When a free-standing Hf0.5Zr0.5O2 slab (parent phase: monoclinic P21/c, orientation: (001), cation layers: 4) (Hf and Zr in alternate planes, in-plane lattice relaxed, with areas as cut, bare) is calculated with r2SCAN+rVV10 (remark: not checked against measurements), the energy of the parent bulk crystal relative to the bulk monoclinic (P21/c) phase is 0.4 meV per cation.
We ran r2SCAN+rVV10 on a t-ZrO2 (112) slab in vacuum (P42/nmc, 3 cation layers) (indexed on a 3.6 × 3.6 × 5.2 Å cell, bare, held to its symmetry) (remark: not checked against measurements) and found that its energy of the parent bulk crystal relative to the bulk monoclinic (P21/c) phase is 60.9 meV per cation.